* InLaCa2Se4 (P2/m, monoclinic): PBEsol volume 27.4 Å³ per atom
* NiScLaS3 (010) (P2_1/m, monoclinic), film thickness 5.6 Å: PET-OMat-S (machine-learned potential) surface energy 0.96 J/m²